DFT results

Calculations on the aqueous conversion of [Cd(C2H3O2)(H2O)6]⁺ (pentagonal bipyramidal, singlet, ligand bound by 1 carboxyl O) to [Cd(C2H3O2)(H2O)4]⁺ (octahedral, singlet, ligand bound by 2 carboxyl O) (balanced by liquid water; ligand, in any protonation state: acetate) with r²SCAN-D4/SMD//B3LYP-D4 with no outer waters (remark: not checked against measurements) yield a change in standard Gibbs free energy at 25 °C of -12.2 kJ/mol. Calculations on the reaction SiCl2CH2CHCH2* → CH2CHCH2* + SiCl2* on Ni/Si-terminated NiSi(111) with optB88-vdW//rev-vdW-DF2 (remark: not checked against measurements) yield a reaction energy relative to isolated adsorbed species, without coadsorbate interactions of -0.42 eV. Calculations on the reaction [C6H6N]* + Hf(MeCp)2Me(OMe) → Me* + [C6H6N]Hf(MeCp)2(OMe) (Hf(MeCp)2Me(OMe) = methoxo(methyl)bis(methylcyclopentadienyl)hafnium) at a full inhibitor layer of aniline (bound by aniline → C6H6N* + ½ H2; 5.4 per nm²), less one molecule per cell, on Cu (111), bare (cell footprint 1.48 nm²) with r²SCAN+rVV10 (remark: not checked against measurements; a surface atom is drawn up, over an unknown barrier) yield a ΔE_rxn (separated reactants → adsorbed products) of 1.12 eV. With a collision-limit estimate on CCSD(T)//PBE0-D3(BJ), we obtain for the gas-phase reaction GaBr3(NHMe2) → GaBr3 + HNMe2 (remark: not checked against measurements) an upper bound on log10(k∞/s⁻¹) at 200 °C of 1.4, an upper bound on log10(k∞/s⁻¹) at 300 °C of 4.4 and an upper bound on log10(k∞/s⁻¹) at 400 °C of 6.5. With ωB97M-V//ωB97X-D3(BJ), we obtain for the gas-phase dissociation MgH(OiPr)⁻ → Mg(OiPr)⁻ + H (remark: not checked against measurements) a reaction energy for dissociation at 0 K of 1.89 eV. Calculations on a C atom (in C2H6N; bonded to 3 H and N; one of 2 alike) of reacted Sn(NMe2)4 (split into C6H18N3Sn (on Ru) and C2H6N (on Ru)) on bare (0001)-oriented ruthenium surface (θ = 0.99 nm⁻²) with r²SCAN ΔSCF on r²SCAN+rVV10 geometries (remark: its lab check passed, but had no case like this; other products may be lower) yield a C 1s binding energy (referenced to the Fermi level, calibrated to one measured line) of 285.22 eV. Calculations on MoCl5 adsorbed on a full inhibitor layer of 2,2,6,6-tetramethyl-3,5-heptanedione (enol) (bound by Hthd + OH* → C11H19O2* + H2O; 1.4 per nm²) on amorphous SiO2 with 4.1 OH per nm² (1.45 nm² cell) with r²SCAN+rVV10 (remark: one patch of a glass that a learned potential made; the reference layer relaxed to a lower form; the slab has a lower form) yield a minimum Cl(molecule)–Si(surface) distance of 3.56 Å, a h(Mo) of the precursor above the uppermost heavy atom of the unperturbed layer of -0.9 Å and a total Bader charge of the adsorbed molecule of -0.01 e. With r²SCAN+rVV10 on r²SCAN geometries, we obtain for an extra Ca atom in fluorosilicate glass (SiOF) with 7% F (mean over cells' lowest sites) (remark: not checked against measurements; the glass is a bond-switching model) a transition level ε(2+/0) measured from the VBM of 3.98 eV. With rev-vdW-DF2//r²SCAN+rVV10, we obtain for bis(ethylcyclopentadienyl)ruthenium adsorbed on a full inhibitor layer of 1,3-dimethylimidazol-2-ylidene (bound by IMe → C5H7N2* + ½ H2; 3.4 per nm²), less one molecule per cell, on bare TiN(100) (1.78 nm² cell) (remark: not checked against measurements) a ΔE_ads for the molecularly adsorbed state (negative = stable) of -0.80 eV. With HSE06-D3(BJ)//r²SCAN+rVV10, we obtain for the reaction O-Zr(NMe2)3* + O3 → O-Zr(NMe2)2(NMeCH2-OOOH)* (oxidant's insertion; following O-H* + Zr(NMe2)4 → O-Zr(NMe2)3* + HNMe2; the grafted Zr is bonded to two O of the surface) on hydroxylated monoclinic ZrO2(-111) with 4.5 bridging OH/nm² (cell cross-section 1.33 nm² parallel to the surface) (remark: not checked against measurements; an electron probably moves on adsorption; the surface has already gained unpaired spins) an adsorption energy of the reactant before it reacts (negative values mean binding) of -1.40 eV. With transition-state theory on rev-vdW-DF2//r²SCAN+rVV10, we obtain for H2O adsorbed on a full inhibitor layer of acetylacetone (enol) (bound by Hacac + NH2* → C5H7O2* + NH3; 3.4 per nm²) on amorphous Si3N4 with 4.3 NH2 and 4.3 NH per nm² (1.16 nm² cell, gas at 10 Pa) (remark: r2SCAN+rVV10 missed its lab check on layers' densities and losses; one patch of a glass that a learned potential made; the slab has a lower form) a log10(equilibrium coverage) of the molecularly adsorbed species at 250 °C, as a fraction of sites and with reactions neglected of -8.3. Calculations on the reaction H2(g) + Cl* → H* + HCl(g) (exchange with a surface group; the two bonds swap partners) at a surface Si atom on Cl-passivated Si(001)-(2×1) with one P atom immediately below the reaction site (cell cross-section 2.36 nm² parallel to the surface) with HSE06-D3(BJ)//r²SCAN+rVV10 (remark: not checked against measurements; its electronic state is in doubt) yield an adsorption energy of the reactant before it reacts (negative values mean binding) of -0.05 eV, a net reaction energy including product desorption, from separated reactants to separated products of 0.76 eV, a reaction energy from separated reactants to adsorbed products, before desorption of 0.56 eV and a desorption energy E_des (gaseous product) of 0.20 eV.